{"formula": "Pt4CoAl5", "sg": "P4/mmm", "xc": "mBEEF", "magnetic moment [μB per atom]": 0.1}
{"formula": "SmScP₂ (samarium scandium phosphide)", "sg": "R3̄m, no. 166", "case": "in the LaScP₂ lattice", "xc": "PBEsol+SOC", "magnetic moment [μB per atom]": 1.3}
{"formula": "intermetallic FeCoNi₆", "sg": "Cmcm, no. 63", "case": "under biaxial strain of +1% in the (010) plane, other dimensions fixed", "xc": "r2SCAN meta-GGA", "magnetic moment [μB per atom]": 1.2}
{"formula": "intermetallic FeCu₂Ga", "sg": "Fm3̄m, no. 225", "case": "at a pressure of 6 GPa", "xc": "BLYP", "magnetic moment [μB per atom]": 0.7}
{"formula": "InMnGaCl₆ (indium manganese gallium chloride)", "sg": "P312, no. 149", "case": "FM state", "xc": "vdW-DF-C09", "magnetic moment [μB per atom]": 0.6}
{"formula": "InCr₄NiSe₈ (indium chromium nickel selenide)", "sg": "F4̄3m, no. 216", "case": "uniaxial strain ε = +0.75% along [001]", "xc": "GGA-PBEsol", "remark": "doubtful", "magnetic moment [μB per atom]": 0.8}
{"formula": "Cu₂Cr₃TaS₈ (copper chromium tantalum sulfide)", "sg": "R3̄m, no. 166", "case": "↑↑ spin arrangement", "xc": "GGA-PBEsol", "magnetic moment [μB per atom]": 0.6}
{"formula": "intermetallic FeCo₂Al₄", "sg": "I4/mmm, no. 139", "xc": "HSE06 hybrid DFT", "remark": "doubtful", "magnetic moment [μB per atom]": 0.0}